Calculated properties

We ran PBEsol+SOC on Zr2CuPdAl2 in C2/m (remark: doubtful: a missing or small moment may come from starting with too little spin, or none) and found that its DOS within ~0.4 eV of E_F is 0.997 states/eV per atom and its highest spin moment of any atom is 0.000 μ_B.
When YLuH4 in P4/nmm (2 + 2 superlattice) is calculated with optB88-vdW, the DOS within ~0.4 eV of E_F is 0.208 states/eV per atom.